Simulation summary

Experimentally, LiCN (Pnma) has a formation enthalpy of -121 kJ/mol. Calculations on LiCN [R3m] with DFT (LDA) (remark: doubtful: it includes the strain energy of another functional's geometry) yield a ΔHf of -0.23 eV/atom.
With rMS-RPBEl, we obtain for Ga5PSb4 [R3m] (remark: doubtful: it includes the strain energy of another functional's geometry) a ΔHf of -0.14 eV/atom.
With DFT (LDA), we obtain for Sr2ZnO2ClBr [I4mm] (remark: doubtful: it includes the strain energy of another functional's geometry) a ΔHf of -2.52 eV/atom.
With r²SCAN+D3(BJ), we obtain for CaMgAsI [R-3m] a ΔHf of -1.51 eV/atom.
With DFT-PBEsol, we obtain for ThCdNAs [R-3m] a ΔHf of -1.07 eV/atom.
Calculations on Mo2Co3Ni [P-6m2] with hybrid DFT (HSE06) (remark: doubtful) yield a ΔHf of 0.24 eV/atom.
With vdW-DF3-opt1, we obtain for VPd2Cu [P4/mmm] a ΔHf of -0.20 eV/atom.
With optB88-vdW, we obtain for H2InBr5 [P1] a ΔHf of -0.71 eV/atom.
With DFT-PBEsol, we obtain for Ga3NP2 [Imm2] a ΔHf of -0.35 eV/atom.
Calculations on La2Au2SbP [P3m1] with DFT (r2SCAN) yield a ΔHf of -1.07 eV/atom.
With rVV10, we obtain for Sr2SCl2 [P-3m1] (remark: doubtful: it relaxed to a cell whose proportions differ from the given one's by over 8%) a ΔHf of -2.55 eV/atom.
With DFT (LDA), we obtain for HfTaF6 [Fm-3m] (remark: doubtful: a missing or small moment may come from starting with too little spin, or none) a ΔHf of -3.10 eV/atom.
Calculations on MgCdZnO3 [P3m1] with DFT (r2SCAN) yield a ΔHf of -1.87 eV/atom.
With DFT-PBEsol, we obtain for Ir2CuSn [Fm-3m] a ΔHf of 0.00 eV/atom.
With DFT-PBEsol, we obtain for Hf2TiV6Mn3 [Immm] a ΔHf of -0.08 eV/atom.
With r²SCAN+D3(BJ), we obtain for In5AlSb4As2 [P3m1] a ΔHf of -0.22 eV/atom.
With DFT-PBEsol, we obtain for NaK3TiS4 [P-43m] a ΔHf of -1.08 eV/atom.
Calculations on TiSn2S5Se [P3m1] with HSE06+D3(BJ) yield a ΔHf of -0.86 eV/atom.
Calculations on Hg2Cd2Se2TeS [P1] with mBEEF yield a ΔHf of -0.42 eV/atom.
With DFT-PBEsol, we obtain for ReAlSn [I4mm] a ΔHf of -0.03 eV/atom.
Calculations on ScZr2Al [P4/mmm] with vdW-DF-cx (remark: doubtful: it includes the strain energy of another functional's geometry) yield a ΔHf of -0.29 eV/atom.
With SOGGA, we obtain for RbKCl2 [Fm-3m] a ΔHf of -1.89 eV/atom.
With hybrid DFT (HSE06), we obtain for Cd3Zn2SeSTe3 [Cm] a ΔHf of -0.65 eV/atom.
Calculations on Ca4Ir2Pt2C3N [Fmmm] with optB86b-vdW (remark: doubtful: it includes the strain energy of another functional's geometry) yield a ΔHf of -0.41 eV/atom.
Calculations on PbZn3Hg2S5Se [Cm] with WC (remark: doubtful: it includes the strain energy of another functional's geometry) yield a ΔHf of -0.47 eV/atom.
Calculations on YSbO3 [R3m] with LAK yield a ΔHf of -2.72 eV/atom.
Calculations on MgCd2Zn3O6 [P3m1] with MACE-MPA-0 (machine-learned potential) yield a ΔHf of -1.59 eV/atom.
Calculations on AgTaO3 (silver tantalate) [R-3] with DFT (r2SCAN) yield a ΔHf of -2.21 eV/atom.
Calculations on Ag8SF6 [R-3] with r²SCAN+rVV10 yield a ΔHf of -0.98 eV/atom.
With DFT-PBEsol, we obtain for SrCP2 [R-3m] a ΔHf of -0.01 eV/atom.
With LAK, we obtain for Y2Ir2Ag [Immm] (remark: doubtful: it includes the strain energy of another functional's geometry) a ΔHf of -0.69 eV/atom.
With DFT (r2SCAN), we obtain for Cd3Hg3S4Te2 [P3m1] a ΔHf of -0.45 eV/atom.